DFT results

Ni5Cu4Ge2Sb [P3m1] / MACE-MPA-0 (machine-learned potential) (remark: doubtful: the cells may differ in a second way, such as a distortion that only some of them made, so their differences needn't come from the stated change; without LO-TO splitting) / highest-frequency Γ mode without LO–TO splitting 229 cm⁻¹
BaSc2Te4O12 [P-1, #2] / mBEEF / calculated E_g 3.9 eV